Simulation summary

- GaAg2Se3 (Cc): r²SCAN+rVV10 elastic shear modulus 9 GPa, Young's modulus 26 GPa
- Pd12Mn3Nb (P4/mmm): DFT (r2SCAN) largest atom-resolved magnetic moment 4.22 μ_B, saturation magnetization 0.00 T, unsigned degree of spin polarisation at E_F 0.00 %, lowest energy among non-FM spin configurations, referenced to FM -34 meV per magnetic atom